Calculated properties

* antipolar o-ZrO2 (Pbca) with 3.12% Mg cation substitution compensated by 1.56% vacancies on the O sublattice, epitaxially strained to the (111) plane of the polar phase at +1% biaxial strain, in its own lowest-energy orientation, single Zr31MgO63 SQS: r2SCAN+rVV10 mean Bader charge of Mg 1.77 e, mean Bader charge of Zr 2.69 e, mean Bader charge of O -1.35 e
* monoclinic P21/c HfO2 with 3.12% cation-site Mg doping and 1.56% of O sites vacant for charge compensation, epitaxially strained to the (001) plane of the polar phase at -3% biaxial strain, in its own lowest-energy orientation, single Hf31MgO63 SQS: r2SCAN+rVV10 mean Bader charge of Mg 1.76 e, mean Bader charge of Hf 2.71 e, mean Bader charge of O -1.36 e
* Hf0.5Zr0.5O2:Mg (Pca2₁, 3.12% cation-site substitution, 1.56% of O sites vacant for charge balance), epitaxially strained to the (001) plane of the polar phase at -2% biaxial strain, in its own lowest-energy orientation, single Zr16Hf15MgO63 SQS: r2SCAN+rVV10 mean Bader charge of Mg 1.77 e, mean Bader charge of Hf 2.73 e, mean Bader charge of Zr 2.69 e, mean Bader charge of O -1.36 e